DFT results

At the PBEsol+DMFT level, MnRh2Al3 [P4/mmm] (-1.5% biaxial strain in the (001) plane) shows a max. long-lived d moment (PM state) of 2.456 μB and a largest unscreened (instantaneous) d-shell local moment of 2.888 μB.
According to PBEsol+DMFT, Mn2Sc3Mg [P4/mmm, no. 123] has a max. long-lived d moment (PM state) of 1.947 μB, a largest unscreened (instantaneous) d-shell local moment of 2.609 μB and a m*/m_band of 2.798.
According to PBEsol+DMFT, GaCu4Fe3 [P4/mmm, no. 123] has a max. long-lived d moment (PM state) of 2.481 μB and a largest unscreened (instantaneous) d-shell local moment of 2.697 μB.
At the PBEsol+DMFT level, HfNi2Si2 [I4/mmm] (-2% uniaxial strain along [001]) shows a max. long-lived d moment (PM state) of 0.031 μB, a largest unscreened (instantaneous) d-shell local moment of 0.960 μB and a m*/m_band of 1.121.